[DFT-LDA] Ga4Al2SbPAs4 (C2), ε_biax = +2% in the (001) plane, all other strains zero (remark: doubtful: the gap is so narrow that the bands may be inverted): me* = 0.03 m0
[optB88-vdW] TaWSe2Te2 (P-6m2): volume = 24.9 Å³ per atom
[PET-OMAD-S (machine-learned potential)] ordered Ba0.5Sr0.5Ga5 (P6/mmm): volume = 21.3 Å³ per atom
[PBE+D3(BJ)] WSeTe (P63mc): εs = 15.8
[GFN1-xTB (tight binding)] ordered W0.25Mo0.75S0.5Se1.5 (Cm), biaxially strained by -3% in the (100) plane (remark: doubtful: it relaxed to a cell whose proportions differ from the given one's by over 8%): hole effective mass (harmonic mean over directions) = 1.095 m0, E_strain = 19.36 meV per atom, average in-plane stress (tensile positive) = -5.678 GPa
[DFT (PBE)] LiAg7 (Fm-3m): density of states within about 0.2 eV of the Fermi energy = 0.282 states/eV per atom, Voigt–Reuss–Hill shear modulus = 28.12 GPa, modulus of elasticity (Hill average) = 75.50 GPa, elastic constant C11 = 98.74 GPa, elastic constant C12 = 70.41 GPa, elastic constant C44 = 44.39 GPa
[DFT (PBEsol)] Al2NP (P3m1), biaxially strained by +1.2% in the (10-10) plane (remark: without LO-TO splitting): highest Γ-point phonon frequency = 626 1/cm
[HSE06 hybrid DFT] Sc2F3Br3 (R3): calculated band-gap energy = 4.46 eV
[r2SCAN meta-GGA] CaCO3 (P321): ΔHf = -2.45 eV atom⁻¹ [observed: CaCO3 (R-3c): formation enthalpy = -1207.6 kJ/mol, or -2.5032 eV/atom (298 K)]
[MACE-MPA-0+D3(BJ) (machine-learned potential)] BiScSTe2 (R3m): compression modulus = 36 GPa
[DFT (PBEsol)] TaMoGeSi3 (Amm2): ΔHf = -0.45 eV atom⁻¹
[rev-vdW-DF2] MoTaS4 (P-6m2), same cell size and shape as MoReS4: density of states within about 0.2 eV of the Fermi energy = 0.391 states/eV per atom
[HSE06 hybrid DFT] TiWO5 (I4mm), at 5 GPa: calculated band-gap energy = 1.99 eV
[DFT (PBE)] SnSb2S2Te2, 2D slab, under an in-plane biaxial strain of +1% (remark: without LO-TO splitting): highest Γ-point phonon frequency = 228 1/cm
[DFT (PBE)] low clinoenstatite MgSiO3, sheared by +1.12% between the [010] and [001] axes: avg. NN distance rNN = 1.709 Å, smallest first-neighbour distance of magnesium = 2.002 Å, distance from Mg to its farthest first-shell neighbor = 2.532 Å
[r2SCAN meta-GGA] TaW3 (Ama2): volume = 16.7 Å³ per atom
[r2SCAN meta-GGA] SnSi5 (P3m1) (remark: without LO-TO splitting): highest Γ-point phonon frequency = 494 1/cm
[B3LYP] ordered Ba0.5Ca0.5TiO3 (Amm2): calculated band-gap energy = 3.86 eV
[DFT (PBE)] V2CSi (R-3m): density of states within about 0.2 eV of the Fermi energy = 0.960 states/eV per atom, mean Fermi velocity ⟨vF⟩ = 2.866 10⁵ m/s
[PET-OMat-S (machine-learned potential)] Hf3TaSi8 (C222) (remark: without LO-TO splitting): highest Γ-point phonon frequency = 374 1/cm
[r2SCAN meta-GGA] HfWN (P31m): density of states within about 0.2 eV of the Fermi energy = 0.278 states/eV per atom
[GLLB-SC] InGe2SbS5, 2D slab: hole effective mass (harmonic mean over directions) = 0.730 m0
[DFT (PBE)] ordered Ge0.8125Si0.1875 (Cm), under uniaxial strain of -1.5% in the [010] direction, other dimensions fixed: avg. NN distance rNN = 2.446 Å, smallest first-neighbour distance of silicon = 2.426 Å, distance from Si to its farthest first-shell neighbor = 2.453 Å
[MS2] ScGaAl2P4 (P4/mmm): density of states within about 0.2 eV of the Fermi energy = 0.262 states/eV per atom
[PET-OMat-S (machine-learned potential)] TaW5N6 (Pm), biaxially strained by -0.8% in the (001) plane: E_strain = 2.286 meV per atom, average in-plane stress (tensile positive) = -4.449 GPa
[DFT (PBE)] Sc5In2N7 (C2/m), C2/m order with 38% unlike pairs: lowest optical phonon frequency at Γ (imaginary shown as negative) = 108.8 1/cm
[r2SCAN meta-GGA] La2Ag4TlCd (P4/mmm): ΔHf = -0.28 eV atom⁻¹
[MACE-MPA-0 (machine-learned potential)] CuSnO2 (P4mm) (remark: doubtful: it includes the strain energy of another functional's geometry): ΔHf = -0.95 eV atom⁻¹
[DFT (PBE)] Ta2CoAl (Pmmm): volume = 15.4 Å³ per atom
[rigid-ion Morse (force field)] GeSiO4 (Pmn21), +1.5% shear strain between [001] and [100]: lowest optical phonon frequency at Γ (imaginary shown as negative) = 153.7 1/cm
[PET-MAD-S 1.6 (machine-learned potential)] K2WAgI6 (Fm-3m) (remark: without LO-TO splitting): highest Γ-point phonon frequency = 160 1/cm
[DFT (PBEsol)] VGe2Sb (R3m): ΔHf = 0.16 eV atom⁻¹